First-principles data

Compound	Symmetry	Case	Method	Energy difference ΔE with respect to the unstrained lattice [meV atom⁻¹]	Axial stress under uniaxial loading (tensile positive) [GPa]
triclinic CdAgCuGeSe2Te2	#1	uniaxial strain ∥ [010]: -1%	r2SCAN	0.314	-0.332